Computed values

| formula | symmetry | functional | result |
|---|---|---|---|
| ScHfAg4 | P4/mmm | DFT-LDA | density of states within about 0.4 eV of the Fermi level 0.432 states/eV per atom |
| Mg2Zn3S3Te2 | R3m | PET-OMAD-S (machine-learned potential) | lowest optical phonon at the zone centre (negative if imaginary) 16.73 cm⁻¹ |